Ba2SrCaAu in P4/mmm by DFT (r2SCAN) → highest zero-field quadrupole resonance frequency of the Au nuclei 81.0 MHz
Zr2RhIrGe2 in Pmc21 by DFT (r2SCAN) → main component Vzz of the EFG tensor at Ir -8.39 ×10²¹ V/m², Ir-site field-gradient asymmetry parameter 0.81, size of the Ir NMR quadrupolar coupling CQ 165 MHz, highest zero-field quadrupole resonance frequency of the Ir nuclei 91.4 MHz
rhombohedral perovskite lanthanum aluminate, Hf incorporated on the Al sublattice neighboring Hf incorporated on the Al sublattice by PBE0 (remark: the host may rearrange around Hf_Al–Hf_Al(0); the host may rearrange around Hf_Al–Hf_Al(-1)) → ε(0/−1) − Ev 5.77 eV
C6H3OP in Pnma by r2SCAN+rVV10 → average QTAIM charge of H 0.25 e